DFT results

PBEsol+D3(BJ)-ATM gives hexagonal NpPt3 (P63/mmc) a mean density of states in a window of roughly ±0.4 eV centred on E_F of 1.958 states/eV per atom, a spin polarization near the Fermi level of 92.39 % and a maximum site-projected spin moment of 2.962 Bohr magnetons. TASK predicts that a neutral interstitial H atom in trigonal CsAgZrF6 (P312) (27-atom supercell) has a net spin magnetization integrated over the cell of 1 Bohr magnetons and a maximum site-projected spin moment of 0.269 Bohr magnetons. GGA-PBEsol predicts that a neutral Fe vacancy (next to 1 Co and 11 Ni) in orthorhombic Fe3CoNi8 (Cmmm) (24 atoms per supercell, pure elements as reference) has a defect formation energy of 1.9 eV. HSE06+D3(BJ) predicts that a 2D slab of monoclinic Mo3S2Se3Te (Cm) (1-layer) has a computed E_g^dir of 1.931 eV and an orientationally averaged effective hole mass (harmonic average) of 0.593 m_e. r2SCAN+D4+SOC predicts that the (1 0 0) face of tetragonal BaAlSiF (P4/nmm) (d_slab = 12.6 Å) has an IP of 3.2 eV. GGA-PBEsol predicts that the (100) surface of MgZnO2 (P4/nmm) (9.0 Å film) has a CBM depth below vacuum of 3.8 eV. GGA-PBEsol gives the (1 1 0) face of tetragonal NbPd (P4/mmm) (d_slab = 11.8 Å) a mean density of states in a window of roughly ±0.2 eV centred on E_F of 0.882 states/eV per atom. HSE predicts that monoclinic ordered In0.5Ga0.5S0.5Se0.5 (P2/m) has a computed E_g^dir of 2.321 eV and an orientationally averaged effective hole mass (harmonic average) of 0.524 m_e.